Computed values

HSE gives the (100) surface of Rh3BSn (I4/mcm) (8.6 Å film) a vacuum work function of 4.39 eV.
GGA-PBEsol gives a Cd-for-Zn substitution (Cd_Zn) (site 2 of 2) in monoclinic Mg1 O4 Sn1 Zn2 (Cm, #8) (1 of 8 replaced) a cell parameter a of 11.90 angstrom, a unit-cell edge length b of 3.377 angstrom, a cell length c of 5.629 angstrom, an avg. dopant–NN distance (4 neighbors) of 2.242 angstrom and a relative change in volume per atom of 1.071 %.
BEEF-vdW gives a P-for-N substitution (P_N) (next to 2 Hf and 4 Y) in tetragonal Hf1 N5 Y4 (I4/m, #87) (1 of 15 replaced) a substitutional energy of 2.01 eV.
HSE06+D3(BJ) gives an ultrathin sheet of monoclinic Cl1 Rh1 Te1 (C2/m, #12) (2-layer slab) an electron band mass of 0.44 m₀.
GGA-PBEsol predicts that MgIn8 (I4/mmm) (remark: without LO-TO splitting) has a highest Γ-point phonon frequency of 156 cm⁻¹.
r²SCAN gives a N-for-C substitution (N_C) (next to 1 Hf, 2 Nb and 3 Ta) in monoclinic C8 Hf2 Nb3 Ta3 (C2/m, #12) (doped with 6.25% nitrogen) a cell parameter a of 11.03 angstrom, a unit-cell edge length b of 6.373 angstrom, a cell length c of 6.381 angstrom, an avg. dopant–NN distance (6 neighbors) of 2.293 angstrom and a relative change in volume per atom of -0.185 %.
r2SCAN+SOC predicts that Cs2SnCl3Br (I4mm) has a theoretical band gap of 1.62 eV.
PET-MAD-S 1.6 (machine-learned potential) predicts that a neutral Rh-on-Sc antisite (Rh_Sc) (site 3 of 3) in tetragonal Rh4 Sc5 Sn1 (P4/mmm, #123) (supercell size: 40 atoms, reference: pure elements) has an energy of formation of 1.16 eV.